First-principles data

HISS gives C15 TaV<sub>2</sub> ((111) biaxial strain, ε = -1.6%) a lowest q = 0 optical phonon frequency ν<sub>opt</sub> (minus sign if imaginary) of 98.28 cm^-1. rigid-ion Morse (force field) gives Ca<sub>2</sub>Zn<sub>3</sub>O<sub>5</sub> (calcium zinc oxide) (R-3m) a lowest q = 0 optical phonon frequency ν<sub>opt</sub> (minus sign if imaginary) of 82.46 cm^-1.